DFT results

half-Heusler MgPtSn by GGA-PBE → atomic volume 21.4 Å³ per atom
Li-Al compound LiAl$_{7}$ (space group #225) by r²SCAN → atomic volume 16.0 Å³ per atom